YScNi2B2C2 in P4mm | DFT (r2SCAN) | calculated band gap: 0.0 eV
CuC3N3H4Cl in P-1 | hybrid DFT (HSE06) | calculated band gap: 3.8 eV